Calculations on a substitutional cadmium impurity at the germanium site in tetragonal GeO₂ (ground-state configuration in each charge state) with HSE06 (remark: not checked against measurements) yield an ε(−1/−2) − E_v of 1.46 eV, a dε(-1/-2)/dP, referenced to the VBM of 16 meV/GPa and a d(E_C − E_T)/dp, -1/-2 level of 37 meV/GPa.
With ωB97M-V/SMD//B3LYP-D4 with no outer waters, we obtain for [Au(NH₂OH)₂]+ in aqueous media (linear, singlet, ligand bound by 2 amine N, protonated at O on N ×2; ligand, in any protonation state: hydroxylamine) a lowest Wiberg bond order from Au to the ligand's amine N of 0.40 and a maximum Wiberg bond index between Au and ligand amine N of 0.41.
With LAK on r²SCAN geometries, we obtain for a Zn atom (bonded to 4 O; 2.52 Å from the defect) at interstitial H (charge +1; as a hydroxyl; nearest metals Ga at 2.4 Å, Zn at 2.5 Å, Ga at 3.0 Å, Ga at 3.1 Å and Ga at 3.2 Å) in a-GaZnO (Ga:Zn = 5:1) (remark: such values missed their lab check; a learned potential made the glass) a ⁶⁷Zn quadrupolar coupling constant C_Q of 22.7 MHz.
Calculations on the band of the skeletal bend at N bonded to two C and Si (mixed with the rock of CH3 bonded to C; one mode per cell) at the reacting site after the step O-SiMe3* + SiH2(NEt2)2 → O-SiH2(NEt2)* + SiMe3(NEt2) (earlier: SiMe3(NMe2) binds at O-H and loses NMe2 as HNMe2) on α-cristobalite SiO2(101) with 4.9 single silanols per nm² (1.6 nm² cell) with PBEsol (remark: such values missed their lab check in r2SCAN+rVV10; the product may have lower forms; less sure, as it couples to atoms that were held) yield a harmonic vibrational frequency of 486 cm^-1.
Calculations on magnesium on the gallium site with added hydrogen near the interface of a-HfO₂ on a-InGaZnO₄ (a-InGaZnO₄ side of interface 1, d = 3.1 Å) with HISS (remark: one site in one model; includes a wider rearrangement of the stack; not checked against measurements) yield an E_b(H) at E_F = E_C of a-InGaZnO₄ (vs. free H atom, E_b > 0 means bound) of 3.11 eV.
With r2SCAN, we obtain for cubic BeSe (#216) ((111)[11-2] shear loading, all other σ_ij = 0) a lowest vibrational frequency of a small supercell strained 42% in shear (rigid translations removed, imaginary shown as negative) of 2.83 THz.
Calculations on the dissociation of adsorbed Ta(CH₃O)₅ to adsorbed Ta(CH₃O)₄ and CH₃O on N-terminated ε-TaN(10-11) with r²SCAN+rVV10//rev-vdW-DF2 (remark: this method puts whole depositions too far uphill) yield a Δ_rE for separately adsorbed species of -1.41 eV.
With DD-r²SCAN, we obtain for interstitial tungsten in monoclinic HfO₂ (#14) (μ_tot(q = +5) = 1 μB, μ_tot(q = +4) = 0 μB) (remark: the spin is unsure; an unsure charge correction; the host also self-traps holes; such barriers missed their lab check, and real ones can be far lower) a ΔE_b for hole capture, q = +4 (classical, from potential energy curves along the configuration coordinate) of 0.67 eV and a Marcus hole-capture barrier, q = +4 of 0.61 eV.
Calculations on N on O's site next to Zn on In's site in bixbyite In2O3 (Ia-3) (charge +2, spin 1, on the In site with 6 O at a mean 2.19 Å, about C1 symmetry, nucleus: O with 1 N at 1.26 Å, 1.26 Å from the atom with the most spin) with HSE06 yield an isotropic part of the ¹⁷O hyperfine tensor of -27.3 MHz, a ¹⁷O anisotropic HFCC A_aniso (A∥ = A_iso + 2A_aniso) of 26.3 MHz, a nuclear quadrupole coupling constant of ¹⁷O of -7.45 MHz, a nuclear quadrupole coupling asymmetry η of 0.01, a net unpaired spin inside the atomic Voronoi polyhedron of 0.575 electrons and an atomic s spin population ρ_s (PAW sphere) of 0.009 electrons.
Calculations on an extra Ga atom in amorphous ZrB2 (relaxed from the largest voids, mean over sites) with PBEsol on r²SCAN geometries (remark: the same calculation in r2SCAN missed its lab check; a learned potential made the glass; single hops understate the barrier to diffusion) yield a lowest single-hop migration barrier of 1.84 eV and an E_sol(TS) of the lowest-barrier hop, ref. bulk Ga of 2.28 eV.
Calculations on Hf on Y's site next to interstitial H in cubic Y2O3 (Ia-3) (charge -1, C1 symmetry, local vibrational mode: the 3rd highest of 3) with r2SCAN yield a kinetic energy distribution (KED) fraction for the H atom in the defect of 0.94 and a displacement angle θ relative to ⟨111⟩ (defect H) of 4 deg.
With r2SCAN, we obtain for Zr (P63/mmc) (in shear on (0001) along [1-100], other stresses relaxed) a Cauchy shear stress τ under 1.4% shear deformation of 0.47 GPa, a Cauchy shear stress τ under 3.5% shear deformation of 1.15 GPa, a Cauchy shear stress τ under 7% shear deformation of 2.17 GPa, a Cauchy shear stress τ under 10.5% shear deformation of 2.96 GPa, a Cauchy shear stress τ under 14% shear deformation of 3.58 GPa and a Cauchy shear stress τ under 15.8% shear deformation of 3.77 GPa.
With transition-state theory on PBEsol with r²SCAN+rVV10's prefactor, we obtain for Sb/Ir(111) (single adatom, B step, triangular microfacet) (remark: the same calculation in r2SCAN+rVV10 missed its lab check on barriers) a rate constant k(25 °C) per path for terrace hops of 1.3e+07 s⁻¹, a rate constant k(100 °C) per path for terrace hops of 1.4e+08 s⁻¹, a rate constant k(250 °C) per path for terrace hops of 2.3e+09 s⁻¹ and a rate constant k(400 °C) per path for terrace hops of 1.1e+10 s⁻¹.
Calculations on In on Ga's site next to a vacancy of Ga in beta-Ga2O3 (C2/m) (charge -2, spin 1/2, on the Ga site with 4 O at a mean 1.84 Å and the Ga site with 6 O at a mean 2.00 Å, about Cs symmetry, nucleus: O with 2 Ga at 1.97 to 1.98 Å, with the most spin) with HSE06 yield an isotropic part of the ¹⁷O hyperfine tensor of -46.7 MHz, a ¹⁷O anisotropic HFCC A_aniso (A∥ = A_iso + 2A_aniso) of -135 MHz, a nuclear quadrupole coupling constant of ¹⁷O of -14.7 MHz, a nuclear quadrupole coupling asymmetry η of 0.31, a net unpaired spin inside the atomic Voronoi polyhedron of 0.930 electrons and an atomic s spin population ρ_s (PAW sphere) of 0.013 electrons.
With HSE06, we obtain for a substitutional palladium impurity at the gallium site in AsGa (charge -1, spin 1, about C3v symmetry, nucleus: As with 3 Ga at 2.41 Å and 1 Pd at 2.46 Å, 2.46 Å from the atom with the most spin) (remark: the ground state is unsure; sensitive to the k-mesh) an arsenic-75 quadrupolar coupling constant C_Q of -87.1 MHz, a nuclear quadrupole coupling asymmetry η of 0.00, a net unpaired spin inside the atomic Voronoi polyhedron of 0.019 electrons, an atomic s spin population ρ_s (PAW sphere) of -0.002 electrons, a PAW-sphere p spin population of the atom of 0.003 electrons and an integrated d spin density inside the atomic PAW sphere of 0.004 electrons.
Calculations on a Cl atom (bonded to Zr, and to 2 Co of the surface; one of 2 alike) of intact adsorbed ZrCl4 on bare Co(0001) (coverage 1.19 per nm²) with RPBE ΔSCF on r²SCAN+rVV10 geometries (remark: its lab check passed, but had no case like this) yield a Cl 2p3/2 binding energy (referenced to the Fermi level, calibrated to one measured line) of 198.94 eV.